We ran DFT-HSE06 on an orthorhombic Ta3Pd(100) slab (space group Cmmm, #65) (5.2 Å film) and found that its calculated band gap E_g is 0.00 eV.
We ran DFT-HSE06 on a triclinic FrGaSSe(110) slab (space group P-1, #2) (10.6 Å film) and found that its CBM depth below vacuum is 2.16 eV.
When the (110) surface of LaYNiCu (space group F-43m) (4.9 Å film) is calculated with optB88-vdW, the density of states N(E) averaged over approximately E_F ± 0.2 eV is 0.888 states/eV per atom.
We ran DFT-r2SCAN on the (10-10) surface of YIrBi (space group P-62m) (6.6 Å film) and found that its calculated band gap E_g is 0.00 eV.